[DFT (r2SCAN)] Nd2Mo4O15 [P-1]: enthalpy of formation = -2.6 eV atom⁻¹
[DFT (r2SCAN)] Cs2AgCaF6 [P4/mmm]: enthalpy of formation = -2.9 eV atom⁻¹
[r2SCAN+rVV10] Rb2(OH)I [P21/m]: enthalpy of formation = -1.6 eV atom⁻¹
[r2SCAN+rVV10] AuSe4S2Cl2 [P-1]: enthalpy of formation = -0.1 eV atom⁻¹
[DFT (r2SCAN)] V5Mn6Al [Immm]: enthalpy of formation = -0.3 eV atom⁻¹
[r2SCAN+rVV10] Ba6Bi2AsP [P21/c]: enthalpy of formation = -1.2 eV atom⁻¹
[r2SCAN+rVV10] CaCl2·2H2O [Pbcn]: enthalpy of formation = -1.7 eV atom⁻¹; vs lab value: formation enthalpy = -335.5 kcal/mol for CaCl2(H2O)2 (single crystal, 298 K)
[DFT (r2SCAN)] lead molybdenum sulfide [R-3]: enthalpy of formation = -0.8 eV atom⁻¹
[r2SCAN+rVV10] Na3YPa2Te6 [C2/m]: enthalpy of formation = -1.2 eV atom⁻¹
[DFT (r2SCAN)] Tb2DyYN4 [P2/m]: enthalpy of formation = -2.0 eV atom⁻¹
[DFT (r2SCAN)] Ba2Pd [Pnnm]: enthalpy of formation = -0.5 eV atom⁻¹
[DFT (r2SCAN)] Y4Ge3S12 [R3c]: enthalpy of formation = -1.4 eV atom⁻¹
[r2SCAN+rVV10] ordered GdI0.5Cl2.5 [Pm]: enthalpy of formation = -2.5 eV atom⁻¹
[DFT (r2SCAN)] Ba3Si2N4 [Imma]: enthalpy of formation = -1.1 eV atom⁻¹
[DFT (r2SCAN)] Y3Ga5TiO14 [P321]: enthalpy of formation = -2.8 eV atom⁻¹
[DFT (r2SCAN)] TlPbAlF6 [Imma]: enthalpy of formation = -3.0 eV atom⁻¹
[r2SCAN+rVV10] terlinguaite (Hg2OCl): enthalpy of formation = -0.5 eV atom⁻¹
[DFT (r2SCAN)] Pd6PtAu [C2/m]: enthalpy of formation = 0.0 eV atom⁻¹
[DFT (r2SCAN)] La3Pt4In4 [Immm]: enthalpy of formation = -1.0 eV atom⁻¹
[DFT (r2SCAN)] Y6O5F8 [P1]: enthalpy of formation = -4.2 eV atom⁻¹
[r2SCAN+U] LiIn2PuI6 [R3]: enthalpy of formation = -1.1 eV atom⁻¹
[r2SCAN+rVV10] Hf3Po2 [I4/mmm]: enthalpy of formation = -0.5 eV atom⁻¹
[DFT (r2SCAN)] LaMg4Ge2 [P42/mnm]: enthalpy of formation = -0.4 eV atom⁻¹
[DFT (r2SCAN)] CaLaMgGa [F-43m]: enthalpy of formation = -0.3 eV atom⁻¹